DFT results

Task: estimate the r²SCAN result for NiSi (MnP-type), (011) twin boundary, Cl on Ni site (on a Ni site at a distance of 2.8 Å from the grain boundary plane, 1 solute atom per 0.66 nm² of boundary) (remark: not checked against measurements).
Answer: segregation energy E_seg (zero: solute substituting in bulk NiSi, negative: bound) -0.24 eV